[HSE06] Ga vacancy near the Al2O3/Ga-terminated GaAs(001) interface, 0.8 Å into the GaAs from interface 1, the upper cation-terminated (001) face of GaAs against Al2O3, at a site bonded to 2 As + 2 O (remark: one site in one model; one charge is only metastable; this method missed its lab check; includes rebonding): defect transition level above the valence band of GaAs for charge 0 → -1, without lattice relaxation after the transition = 0.41 eV, structural relaxation energy after vertical charging, q = 0 to q = -1 = 0.49 eV, ΔQ between the relaxed geometries of charge states 0 and -1 = 5.2 amu^½ Å
[HSE06] arsenic vacancy near the HfO2/GaAs(110) interface, 0.9 Å into the GaAs from interface 1, the upper (110) face of GaAs against HfO2, at a site bonded to 3 Ga + 1 Hf (remark: one site in one model; a metastable level; includes a wider rearrangement of the stack; the defect moves or rebonds away from this site; not converged with the cell's size; this method missed its lab check; includes rebonding): defect transition level above the valence band of GaAs for charge -1 → -2, without lattice relaxation after the transition = 1.67 eV, structural relaxation energy after vertical charging, q = -1 to q = -2 = 0.54 eV, defect transition level above the valence band of GaAs for charge -2 → -1, without lattice relaxation after the transition = 0.20 eV, structural relaxation energy after vertical charging, q = -2 to q = -1 = 0.93 eV, ΔQ between the relaxed geometries of charge states -1 and -2 = 12.8 amu^½ Å